Task: estimate the r2SCAN meta-GGA result for the (011) face of UWC2 (#62).
Answer: E_vac − EF 2.47 eV

Q: What does r2SCAN meta-GGA give for the (001) face of MgSi16O32 (#10)?
A: The surface energy per unit area is 0.73 J m⁻².

Q: What does r2SCAN meta-GGA give for the (111) surface of Ti4TaIr (P4/mmm)?
A: The surface energy per unit area is 2.21 J m⁻².

Task: estimate the DFT (PBEsol) result for LaPtGe (I41md).
Answer: density 10.04 g/cc, energy above the lowest-energy combination of other phases 17 meV/atom and density of states at the Fermi level 0.61 per eV per atom

Task: estimate the r2SCAN meta-GGA result for the (11-20) face of Ti2VMo2 (#166) (remark: on (11−20), O next to Ti and V, H to Mo, Ti and V).
Answer: r2SCAN energy of H2O fragments coadsorbed on neighboring sites -3.48 eV

Q: What does r2SCAN+rVV10 give for CdC6O4N2H2 (P21/c)?
A: The shear modulus G is 14 GPa and the Young's modulus (Y) is 35 GPa.

Task: estimate the r2SCAN meta-GGA result for a neutral Cu vacancy in Cu2CdSiTe2S2 (C2) (Cu-rich).
Answer: formation energy E_f 0.21 eV

Q: What does r2SCAN meta-GGA give for the (110) face of NbPd6Ag (#65)?
A: The surface energy per unit area is 1.50 J m⁻².